Calculated properties

crystal  system  theory  remark  net spin on all the C atoms [electrons]  net spin on all the O atoms [electrons]  net spin on all the Si atoms [electrons]
4H-carborundum  Si_C-O_C associate, 4H polytype, charge +1, spin 1/2, on the hexagonal site of C and the quasi-cubic site of C, about Cs symmetry  hybrid DFT (HSE06)  this charge is never the stable one  0.19  0.10  0.70